Calculated properties

Sc2TiPt5 (I4/mmm) by DFT (PBE) → net moment 0.19 μB per atom
BaPdAs (P-6m2) by DFT (r2SCAN) → volume 26.2 Å³ per atom